Calculated properties

| compound | space group | functional | calculated band gap [eV] |
|---|---|---|---|
| Al3PAs2 | P63mc | sX-LDA | 1.96 |